First-principles data

Task: estimate the RPBE result for Ir-substituting Ru at the [001] symmetric tilt Σ5 (310) grain boundary in CsCl-type IrAl (1 solute atom per 0.85 nm²) (remark: not checked against measurements).
Answer: solute-induced change in the work of separation per solute atom in the Rice-Wang model, lowest-energy site on either fracture surface (negative = embrittling) 0.41 eV

Q: What does PW6B95-D3(BJ)//ωB97X-D3(BJ) give for the gas-phase reaction Si(CH3)3(NHSi(CH3)3) + SiH3NHSiH3 → Si(CH3)3(N(SiH3)2) + Si(CH3)3(NH2) (second reactant: a molecular model of an imide bridge; surface modeled: silicon nitride) (remark: not checked against measurements)?
A: The Δ<sub>r</sub>H(298 K) is -4.0 kJ/mol.

Q: What does DFT (r2SCAN) give for Al-terminated L12 Al3Sc(100) with a flat, clean surface (slab cell with in-plane area A = 134 Å^2)?
A: The top-layer relaxation (negative inward) is 1.4 %.

Q: What does CCSD(T)//PBE0-D3(BJ) give for the gas-phase reaction Se(OtBu)2 → Se(OH)(OtBu) + Me2C=CH2 (remark: not checked against measurements)?
A: The one-step activation enthalpy at 298 K is 225.1 kJ/mol.

Task: estimate the DFT-PBEsol result for Nb_Al in a-Al<sub>2</sub>O<sub>3</sub> between molybdenum electrodes with (110) surfaces (2.4 Å off the electrode's outermost plane at interface 1, site: 4 O, 8.9×10¹³ per cm²) (remark: one site in one model; includes another atom's leaving its site; includes a wider rearrangement of the stack; not checked against measurements).
Answer: formation energy at the electrode's Fermi level (against bcc Nb and fcc Al) 0.79 eV

Q: What does r2SCAN+rVV10 give for the reaction [S]* + Hf(OtBu)4 → OtBu* + [S]Hf(OtBu)3* (Hf(OtBu)4 = tetrakis(tert-butoxo)hafnium) at a full inhibitor layer of butanethiol (bound by BuSH → C4H9* + S* + ½ H2; 2.7 per nm²), less one molecule per cell, on bare W(110) (1.48 nm² cell) (remark: not checked against measurements; the separated products may be too high)?
A: The ΔE, separated reactants → separated products is 3.44 eV.

Task: estimate the a collision-limit estimate on PBE0-D3(BJ) result for the gas-phase reaction Ti(iPr)(NMe2)3 → Ti(NMe2)3 + iPr (remark: not checked against measurements).
Answer: log₁₀ of the upper-bound high-pressure-limit rate coefficient in s⁻¹ at 200 °C -4.3, log₁₀ of the upper-bound high-pressure-limit rate coefficient in s⁻¹ at 300 °C -0.1 and log₁₀ of the upper-bound high-pressure-limit rate coefficient in s⁻¹ at 400 °C 2.8

Q: What does PW6B95-D3(BJ) on a saddle from the learned potential OrbMol-v2 give for the reaction TaCl<sub>5</sub>(g) + Si<sub>2</sub>H<sub>6</sub>(g) → Ta(SiH<sub>3</sub>)Cl<sub>4</sub>(g) + SiH<sub>3</sub>Cl(g) (remark: not checked against measurements; DFT didn't confirm this saddle)?
A: The electronic energy of the singlet transition state relative to the separated reactants is 109.8 kJ/mol.

Task: estimate the DFT (r2SCAN) result for an Sn atom dissolved interstitially in amorphous Ru<sub>50</sub>Ta<sub>50</sub> (inserted into the largest voids, then relaxed, average over sites) (remark: not checked against measurements; a learned potential made the glass).
Answer: incorporation energy with respect to bulk Sn 0.43 eV

Q: What does r2SCAN+rVV10 give for orthorhombic Pca2_1 Hf<sub>0.5</sub>Zr<sub>0.5</sub>O<sub>2</sub> doped with Si on 3.12% of the cation sites, with uncompensated vacancies on 3.12% of the O sites (0 GPa, Zr<sub>16</sub>Hf<sub>15</sub>SiO<sub>62</sub> quasirandom supercell, single configuration)?
A: The average QTAIM atomic charge of Si is 0.84 e, the average QTAIM atomic charge of Hf is 2.71 e, the average QTAIM atomic charge of Zr is 2.67 e and the average QTAIM atomic charge of O is -1.36 e.

Q: What does ωB97X-D3(BJ) give for the transition state of the gas-phase oxidative addition Rh(acac)(CO) + SiH2Cl2 → Rh(SiH2Cl)(acac)Cl(CO) (singlet path, step 2 of 2; acac: acetylacetonate)?
A: The length of the Si–Cl bond that is cleaved in the reaction is 2.20 Å, the silicon-chlorine bond order from Mayer analysis for the bond that the reaction breaks is 0.78, the r(Rh–Si) for the bond made in the reaction is 2.46 Å, the MBO(Rh–Si) for the bond formed during the reaction is 0.61, the r(Rh–Cl) for the bond made in the reaction is 2.35 Å and the MBO(Rh–Cl) for the bond formed during the reaction is 0.60.

Q: What does ωB97M-V without VV10//ωB97X-D3(BJ) give for gaseous V(NMe2)3 (name: tris(dimethylamido)vanadium) (remark: not checked against measurements)?
A: The static electronic polarizability (α<sub>xx</sub> + α<sub>yy</sub> + α<sub>zz</sub>)/3 is 22.3 Å³.

Q: What does r2SCAN with HSE06 band edges give for Ni<sub>i</sub> in LiNbO3-type lithium metatantalate (chemical potentials referenced to the elemental phases) (remark: a lower state may be missing; not checked against measurements)?
A: The ΔH<sub>f</sub> (E<sub>F</sub> = E<sub>VBM</sub> + E<sub>g</sub>/2) is 0.18 eV and the most stable charge state with the Fermi level at midgap is 2 e.

Task: estimate the RPBE result for cubic AlLi<sub>2</sub>Rh in F-43m, No. 216 (remark: not checked against measurements).
Answer: squared free-carrier (Drude) plasma energy 40.0 eV²

Q: What does rev-vdW-DF2 give for the band of the Hf-O stretch of OH bonded to two Hf (mixed with the skeletal bend at Hf bonded to three Br and three O; one mode per cell) at the reacting site after the step O-H* + HfBr4 → O-HfBr3* + HBr on hydroxylated (-111)-oriented monoclinic HfO<sub>2</sub> surface with 2.3 × 10¹⁴ terminal and 2.3 × 10¹⁴ bridging OH per cm² (cell area 1.3 nm²) (remark: the product may have lower forms)?
A: The average length of the bonds undergoing the stretching vibration is 2.156 Å.

Task: estimate the scalar-relativistic LDA result for a single gas-phase pair of neutral Ar and Pd atoms (energies in the center-of-mass system, collision at zero impact parameter, lowest state found) (remark: not checked against measurements).
Answer: r<sub>min</sub>(E = 1 eV) 1.857 Å, r<sub>min</sub>(E = 3 eV) 1.721 Å, r<sub>min</sub>(E = 10 eV) 1.517 Å, r<sub>min</sub>(E = 30 eV) 1.289 Å, r<sub>min</sub>(E = 100 eV) 1.022 Å and r<sub>min</sub>(E = 300 eV) 0.801 Å

Task: estimate the HSE06 + Boltzmann transport with a constant mean free path result for hexagonal Hg<sub>2</sub>Sr in P6/mmm, No. 191 (crystal structure from r2SCAN) (remark: the same calculation in r2SCAN missed its lab check; the lattice has imaginary phonons at 295 K in one or more functionals; a component's sign depends on the scattering that is assumed).
Answer: low-field ordinary Hall constant at 295 K for a field applied along the a direction (positive if hole-like) -0.227 ×10⁻¹⁰ m³/C, ordinary part of the weak-field Hall coefficient at 295 K for H//c (R<sub>H</sub> < 0 if electron-like) 8.39 ×10⁻¹⁰ m³/C and directional mean of the ordinary Hall coefficient for ω<sub>cτ</sub> ≪ 1 at 295 K (R<sub>H</sub> < 0 for electrons) 2.65 ×10⁻¹⁰ m³/C

Q: What does DD-PBE0 give for interstitial Cl in amorphous InGaZnO4 (cooled at 3 K/ps) (mean over sites, Fermi level at the conduction band minimum, against ½Cl2) (remark: a learned potential made the glass; not checked against measurements)?
A: The charged-state formation energy (q = -1) is -0.96 eV.

Q: What does HISS give for interstitial H near the interface of SiO2 on the polar faces of GaN (4.8 Å into the GaN from interface 2, the N face, (000-1), of GaN against SiO2, bonded to 1 N at charge +1, bonded to 3 Ga at charge -1) (remark: one site in one model; one charge is only metastable; the same calculation in HSE06 missed its lab check)?
A: The trap energy E<sub>T</sub> − E<sub>V</sub> for the +1/0 transition, with respect to the GaN valence band is 4.29 eV.

Q: What does optB88-vdW//rev-vdW-DF2 give for the reaction CH3CH(CH3)NC(CH3)(O)NCH(CH3)CH3* → iPr-amd* + O* on Cu(111) (iPr-amd: N,N'-diisopropylacetamidinate) (remark: not checked against measurements)?
A: The reaction energy with each species adsorbed separately is -1.36 eV.

Q: What does ωB97X-D3(BJ) give for the gas-phase silylation SiHCl3 + Si2H6 → SiH3SiHCl2 + SiH3Cl?
A: The length of the reacting Si–Cl bond in the first reactant is 2.03 Å, the Mayer's bond order for the reacting silicon-chlorine bond in the first-listed reactant is 1.22, the Hirshfeld charge q_Si in reactant 1 is 0.35 e, the bond length r(Si–Si) for the reacting bond of reactant 2 is 2.33 Å, the order of the reacting silicon-silicon bond in the second reactant from Mayer analysis is 0.95 and the Hirshfeld charge q(Si) at the reaction centre of the second reactant is 0.2 e.

Q: What does ωB97M-V//PBE0-D3(BJ) give for the gas-phase reaction Pt(C2H4)(CO)3 → Pt(CO)3 + C2H4 (remark: not checked against measurements)?
A: The BDE_298 is 26.6 kJ/mol, the Gibbs free energy of reaction at 298 K and 1 bar is -15 kJ/mol, the Gibbs free energy of reaction at 500 K and 1 bar is -44 kJ/mol and the Gibbs free energy of reaction at 700 K and 1 bar is -73 kJ/mol.

Q: What does ωB97M-V//PBE0-D3(BJ) give for the gas-phase reaction InMe2(OtBu) → InMe2 + OtBu (remark: not checked against measurements)?
A: The BDE_298 is 339.0 kJ/mol, the Gibbs free energy of reaction at 298 K and 1 bar is 285 kJ/mol, the Gibbs free energy of reaction at 500 K and 1 bar is 245 kJ/mol and the Gibbs free energy of reaction at 700 K and 1 bar is 206 kJ/mol.

Task: estimate the transition-state theory on r2SCAN+rVV10 result for the reaction imidazole → C3H3N2* + H* (by C-H scission, on the surface's metal atoms) on clean TiN(100) (10 Pa gas pressure, 1.16 nm² cell) (remark: this method missed its lab check on sticking probabilities; its electronic state is in doubt).
Answer: Arrhenius E<sub>a</sub> of the reaction from the adsorbed state at 250 °C 0.89 eV, log10(ν / s⁻¹) of the reaction out of the adsorbed state at 250 °C 12.5, lg(k/s⁻¹) for the reaction starting from the adsorbed state, 250 °C 4.0, log10 of the backward rate constant (s⁻¹) at 250 °C 4.9 and log10 of the reactive sticking coefficient at 250 °C -2.9

Q: What does DFT-PBEsol give for a surface step running in the [011] direction on the (100) facet with aluminum termination of cubic nickel monoaluminide in Pm-3m, No. 221 (unreconstructed single-layer step, from vicinal (3 -1 1) with terrace width 6.1 Å, most stable edge termination in PBEsol at midpoint chemical potentials, its lowest-coordinated atom being 7-fold coordinated Al, deficient by 1 Al per period relative to the bulk and terraces) (remark: such dipoles came out smaller than the few measured ones)?
A: The step dipole moment per repeat unit (positive when it reduces the work function) is -0.199 D.

Task: estimate the DFT (r2SCAN) result for Al substituting for Si at the coincidence interface of tetragonal MoSi2(110) with Ti-terminated TiN(111) (most stable site, one solute atom per 0.71 nm², matched at 4:9 surface cells, rotated by 0.1°, TiN strained by 0.9% and 0.6%) (remark: an idealized interface, with no sites tried inside the TiN).
Answer: shortest Al-Si distance from the solute 2.59 Å, shortest Al-Mo distance from the solute 2.64 Å, shortest Al-Ti distance from the solute 2.75 Å, shortest Al-N distance from the solute 3.52 Å, QTAIM charge of the Al solute 1.43 e and μ<sub>Hirshfeld</sub>(Al solute) 0.00 Bohr magnetons

Task: estimate the transition-state theory with Eckart tunneling on PW6B95-D3(BJ)//ωB97X-D3(BJ) result for Zn(CH<sub>3</sub>)<sub>2</sub> + HCl → Zn(CH<sub>3</sub>)Cl + CH<sub>4</sub> (gas-phase protonolysis) (remark: the same calculation in ωB97M-V missed its lab check on rates).
Answer: log10 rate constant (cm3 molecule-1 s-1, 100 °C, high-P limit) -16.6, log10 rate constant (cm3 molecule-1 s-1, 200 °C, high-P limit) -15.7, log10 rate constant (cm3 molecule-1 s-1, 300 °C, high-P limit) -15.1 and log10 rate constant (cm3 molecule-1 s-1, 400 °C, high-P limit) -14.6

Q: What does PBE0-D3(BJ)/SMD//B3LYP-D4 with no outer waters give for the aqueous conversion of [Hf(C4H3O6)(OH)(H2O)3] (capped octahedral, singlet, ligand bound by 1 alcohol O and 2 carboxyl O, protonated at alcohol O) to [Hf(C4H4O6)(OH)2(H2O)] (octahedral, singlet, ligand bound by 1 alcohol OH and 2 carboxyl O, protonated at alcohol O and coordinated alcohol O) (balanced by liquid water; ligand, in any protonation state: L-tartrate) (remark: not checked against measurements)?
A: The ΔG°(25 °C) is -7.2 kJ/mol.

Q: What does r2SCAN+rVV10 give for wurtzite Al0.75Sc0.25N with Hf on 4.17% of the cation sites and C on 4.17% of the anion sites (stress-free, one quasi-random Al34Sc12Hf2C2N46 cell)?
A: The average Z*<sub>Born</sub>(Al) for directions perpendicular to c is 2.62 e, the mean Born dynamical charge of Al along [0001] or [001] (c axis) is 2.74 e, the average Z*<sub>Born</sub>(Sc) for directions perpendicular to c is 3.05 e, the mean Born dynamical charge of Sc along [0001] or [001] (c axis) is 3.35 e, the average Z*<sub>Born</sub>(Hf) for directions perpendicular to c is 3.13 e and the mean Born dynamical charge of Hf along [0001] or [001] (c axis) is 3.91 e.

Q: What does ωB97M-V//r2SCAN+rVV10 give for TaCl5 adsorbed on dried amorphous SiO2, with strained, exposed Si and 1.4 free OH per nm² (coverage 0.69 per nm², intact) (remark: the same calculation in r2SCAN+rVV10 missed its lab check; one small patch, and a learned potential made the glass; the surface is metastable, as it has a lower form; at best metastable, as a reacted form is lower in r2SCAN+rVV10; a bond of the surface opens)?
A: The adsorption energy, defined as E(adsorbate/surface) − E(surface) − E(free adsorbate) is -1.41 eV.

Task: estimate the LAK on r2SCAN geometries result for an O atom (bonded to 2 In and 2 Zn; 3.65 Å from the defect) at interstitial H (charge +1; as a hydroxyl; nearest metals Zn at 2.5 Å, In at 2.6 Å, In at 2.7 Å, In at 3.1 Å and Ga at 3.2 Å) in non-crystalline In–Ga–Zn oxide with [In]:[Ga]:[Zn] = 5:1:6 (remark: such values missed their lab check; a learned potential made the glass).
Answer: ¹⁷O NMR quadrupolar coupling parameter C_Q -2.90 MHz

Task: estimate the PBEsol + non-self-consistent spin-orbit coupling on rescaled r2SCAN geometries result for a freestanding 0.59-nm-diameter nanowire oriented along the [001] direction of tetragonal dimolybdenum nitride in I4<sub>1</sub>/amd, No. 141 (18 atoms/cell, cell formula Mo<sub>12</sub>N<sub>6</sub>, 300 K, I ∥ wire axis) (remark: not checked against measurements; gapped, so only thermal carriers conduct and the value is very unsure).
Answer: ballistic conductance G<sub>b</sub> 0.196 G₀, specific ballistic conductance G<sub>b</sub>/A 0.0565 ×10¹⁵ S/m², ballistic conductance per area normalized to the bulk value 0.0644 and CRTA conductivity divided by the bulk value at identical τ 0.0302